Calculated properties

sapphire (Al$_{2}$O$_{3}$), Ga-N pair ($\mathrm{Ga_{Al}}$–$\mathrm{N_{O}}$), C1-symmetric defect with net charge +3 by PBEsol at r2SCAN's lattice -> ⟨d(N–O)⟩ over 2 O neighbors of the defect N 1.485 Å
ZrSiO$_{4}$ in I4$_{1}$/amd, N-vacancy pair ($\mathrm{N_{O}}$–$\mathrm{v_{O}}$), charge -1, atom: O with 1 Si at 1.64 Å and 2 Zr at 2.10 to 2.31 Å, 2.5 Å from the defect by r2SCAN ΔSCF (remark: such values missed their lab check) -> O 1s core-level shift (CLS) referenced to the ideal bulk crystal -0.61 eV, initial-state O 1s binding-energy shift with respect to the pristine crystal -0.47 eV, final-state contribution to the O 1s core-level shift relative to the perfect crystal -0.14 eV
unpassivated germanium (100) in the p(2×2) tilted-dimer structure, Ti atom (in Cl3Ti; bonded to 3 Cl, and to 2 Ge of the surface) of the adsorbed product of the step TiCl4 → TiCl3* + Cl*, adsorbed at a surface density of 0.78 × 10¹⁴ per cm² by r2SCAN ΔSCF on r2SCAN+rVV10 geometries (remark: not checked against measurements; the product may have lower forms; less sure, as electrons probably drifted into a level that the hole pulls down; less sure for a transition metal in a compound) -> Ti 2p3/2 binding energy shift relative to Ti bonded to 4 Cl in gas-phase TiCl$_{4}$ -4.35 eV, final-state component ΔE$_{final}$ of the Ti 2p3/2 shift from Ti bonded to 4 Cl in TiCl$_{4}$ gas -3.30 eV
H-terminated Si(100)-(2×1) (initially one H per dimer atom) with 5.1 H atoms per nm² replaced by I, recoil ejection of I from the surface, momentum imparted along the outward normal to the topmost atom, I, held to the surface by 1 I-Si bond, 1.18 nm² surface cell at 0 K by DFT-r2SCAN (remark: on a coarse k-mesh that may miss the band edges) -> calculated E$_{g}$ (slab, before recoil) 1.59 eV
gaseous CoF(CO)3, name: tricarbonylfluorocobalt by G0W0@ωB97X-D3(BJ)//ωB97X-D3(BJ) (remark: not checked against measurements; a ground state's spin is unsure) -> ionisation energy of occupied level 1, counted from the highest, degenerate levels grouped 8.6 eV, ionisation energy of occupied level 2, counted from the highest, degenerate levels grouped 9.2 eV, ionisation energy of occupied level 3, counted from the highest, degenerate levels grouped 9.9 eV, ionisation energy of occupied level 4, counted from the highest, degenerate levels grouped 10.8 eV, ionisation energy of occupied level 5, counted from the highest, degenerate levels grouped 12.0 eV, ionisation energy of occupied level 6, counted from the highest, degenerate levels grouped 12.7 eV
o-HfO$_{2}$ in Pca2$_{1}$, Al-F pair ($\mathrm{Al_{Hf}}$–$\mathrm{F_{O}}$), charge +1, spin 1/2, on the O site with 3 Hf at a mean 2.10 Å, about C1 symmetry, nucleus: Hf with 7 O at 2.08 to 2.24 Å, 3.6 Å from the atom with the most spin by r2SCAN on HSE06 geometries (remark: a lower, rearranged state exists; the electron may be partly the host's own) -> atomic spin population (Voronoi partitioning) -0.002 electrons
α-cristobalite SiO$_{2}$(101) with a single-silanol density of 4.9 nm⁻², band of the rock of CH3 bonded to Si (the highest in wavenumber of 3 such; 2 modes per cell) at the reacting site after the step O-H* + SiMe3(OMe) → O-SiMe2(OMe)* + CH4, supercell cross-section 1.6 nm² by DFT-PBEsol (remark: not checked against measurements; the product may have lower forms) -> integrated IR absorption intensity per cell, polarised along the surface normal 31 km/mol
perovskite SrTiO$_{3}$ with 4 Sr replaced by Ba in a supercell of 8 formula units, one quasi-random cell, (110) film at 0% biaxial strain, space group Cc, pseudocubic axes a ≤ b, single domain at 0 K and fixed strain by DFT-PBEsol (remark: the same calculation in r2SCAN+rVV10 missed its lab check; for one orientation of the dopants; seems to include a switch that may be irreversible; the cell is polar, so this may be a frozen ferroelectric's response; r2SCAN+rVV10 missed a lab check of how strain shifts anatase's soft mode; omits the quantum motion that keeps real SrTiO3 non-polar) -> P$_{ind}$ normal to the film (E = 1 MV/cm, softer sense) 54.16 μC/cm², stored energy density at an out-of-plane field of 1 MV/cm in the softer direction 4.86 J/cm³
a free-standing (001) film of 6 cation layers cut from polar orthorhombic (Pca21) HfO2, polar axis c, 1×2 cell, with 2 × (OH⁻ added on the positive face and H⁺ added on the negative face), doped with 2 Dy for Hf and 1 O vacancy per 52 Å² cell, dopants in the outermost cation layer at the polarization's negative face by r2SCAN+rVV10 (remark: not checked against measurements) -> mean bond-vector displacement upon doping in cation plane 1, counted from the positive polarization face 0.00 Å, mean bond-vector displacement upon doping in cation plane 2, counted from the positive polarization face 0.01 Å, mean bond-vector displacement upon doping in cation plane 3, counted from the positive polarization face 0.02 Å, mean bond-vector displacement upon doping in cation plane 4, counted from the positive polarization face 0.06 Å, mean bond-vector displacement upon doping in cation plane 5, counted from the positive polarization face 0.25 Å, mean bond-vector displacement upon doping in cation plane 6, counted from the positive polarization face 0.52 Å
TiTaN$_{2}$ in I4$_{1}$/amd, interstitial Re ($\mathrm{Re_{i}}$) diffusion, alloy with an ordered atomic arrangement by DFT-r2SCAN (remark: not checked against measurements) -> migration energy along [100] 1.60 eV, migration barrier in all three dimensions 1.77 eV, dissolution energy of Re at the rate-limiting saddle point (reference: bulk rhenium) 10.24 eV
an O vacancy near the interface of Al2SiO5 on GaN(0001), 3.0 Å into the amorphous Al2SiO5 from interface 1, the Ga face, (0001), of GaN against Al2SiO5, at a site bonded to 1 Al + 1 Si by TASK (remark: one site in one model; includes a wider rearrangement of the stack; not converged with the cell's size; a lower structure may be missing; the same calculation in HSE06 missed its lab check) -> effective correlation energy U (negative for negative-U behavior), charge state +1 -1.28 eV
zinc-blende BP in F-43m, Sr on B's site by DD-RSH-CAM (remark: this method missed its lab check) -> most positive stable charge state 1 e, lower end of the stable charge-state range -1 e